DFT results

Task: estimate the r²SCAN+SOC result for GaRh6Sc5 [Immm] (remark: doubtful: it includes the strain energy of another functional's geometry).
Answer: formation enthalpy -1.06 eV atom⁻¹

Q: What does mBEEF give for perovskite MnErO3 (remark: doubtful: it includes the strain energy of another functional's geometry)?
A: The formation enthalpy is -3.01 eV atom⁻¹.

Task: estimate the optPBE-vdW result for Pd2Ta [I4/mmm].
Answer: formation enthalpy -0.43 eV atom⁻¹

Q: What does PET-OMat-S (machine-learned potential) give for TiNi2Si6 [P-3m1]?
A: The formation enthalpy is -0.34 eV atom⁻¹.

Task: estimate the SCAN+rVV10 result for In4Rh3 [R-3m] (remark: doubtful: it includes the strain energy of another functional's geometry).
Answer: formation enthalpy -0.46 eV atom⁻¹

Q: What does SCAN+rVV10 give for In2La3 [Immm] (remark: doubtful: it includes the strain energy of another functional's geometry)?
A: The formation enthalpy is -0.61 eV atom⁻¹.

Task: estimate the PBEsol result for K3Cs3Te2SSe3 [R3].
Answer: formation enthalpy -0.90 eV atom⁻¹

Q: What does r²SCAN+rVV10 give for PbSnNb6 [Pm-3]?
A: The formation enthalpy is -0.12 eV atom⁻¹.

Q: What does PBEsol give for Ni2PdCo2 [I4/mmm]?
A: The formation enthalpy is 0.05 eV atom⁻¹.

Q: What does r2SCAN give for Ni4Ti2ZrSi4 [Immm]?
A: The formation enthalpy is -0.86 eV atom⁻¹.

Task: estimate the PBEsol result for Al6Cu4PtIrCo4 [Fmm2].
Answer: formation enthalpy -0.37 eV atom⁻¹

Q: What does MS-B86bl give for NbTa5Hf2C8 [R3m] (remark: doubtful: it includes the strain energy of another functional's geometry)?
A: The formation enthalpy is -0.71 eV atom⁻¹.